First-principles data

r2SCAN meta-GGA predicts that melt-quenched amorphous Ge18S82 (remark: a learned potential made the glass) has a static dielectric constant ε_0 of 5.46.
r2SCAN meta-GGA predicts that amorphous Al63Zr22Ti15 oxide (remark: a learned potential made the glass) has a static dielectric constant ε_0 of 14.3.